- Hf2Te (space group C2/m), +3% (001) biaxial strain: r2SCAN longest Hf bond length in the first coordination shell 3.864 Å, strain along the (001) plane normal -2.129 %
- Ta2FeCu (space group P4/mmm): r2SCAN-L formation energy from the elements 0.01 eV/atom